First-principles data

monoclinic iron(II) diphosphate (No. 12) (uniaxially strained by +1% along [010]) was studied in DFT-LDA, where its net magnetic moment μ equals 0.7 Bohr magnetons per atom.
Within DFT-LDA, rhombohedral MnGe3Te4 (No. 166) is found to have a net magnetic moment μ of 0.0 Bohr magnetons per atom.
trigonal Sr3HfMn2O9 (No. 164) was studied in TASK, where its net magnetic moment μ equals 0.0 Bohr magnetons per atom.
monoclinic CaCr2S4 (No. 10) (spin-parallel state) was studied in SOGGA11-X, where its net magnetic moment μ equals 0.9 Bohr magnetons per atom.